1. wolframite-type InVO4 in P2/c, (11-1) surface, ending in 2 O over O: r²SCAN surface energy per unit area 0.81 J/m²
2. cristobalite-like germanium diselenide in I-42d, hole self-trapping: r2SCAN+rVV10 (remark: no self-trapped carrier was found) polaron binding energy 0.00 eV
3. cuprite (copper(I) oxide), H interstitial: r²SCAN (remark: the host may rearrange around H_i(-1)) (−1/0) CTL above the VBM 0.84 eV
4. La2Sb in I4/mmm, (101) face, a half layer of La termination above La and Sb: r2SCAN+rVV10 isotropic part of the surface stress tensor (positive for tension) 1.3 N/m
5. 3C-silicon carbide, interstitial Fe (Fe_i) diffusion, neutral charge state, unpaired electrons: 2: RPA+ on r2SCAN's orbitals (remark: this method missed its lab check) E_m (3D) 2.88 eV
6. Ca2ZnN2 in I4/mmm, Ca vacancy: HSE06 (remark: further charges may be stable) (−2/+2) CTL above the VBM 0.66 eV, (−2/+2) CTL below the CBM 0.98 eV
7. KErTe2 in R-3m, (0001) face, a half layer of K termination above Te, from the bulk band edges: HSE06 (remark: 4f levels left out) electron affinity 0.12 eV
8. Mg2CdO3 in P-3m1, O-site vacancy, Wyckoff 2d, x = 1/3, y = 2/3, z = 0.81: DD-RSH-CAM (remark: further charges may be stable) (+1/+2) CTL above the VBM 2.87 eV, (+1/+2) CTL below the CBM 2.12 eV, (0/+1) CTL above the VBM 3.22 eV, (0/+1) CTL below the CBM 1.78 eV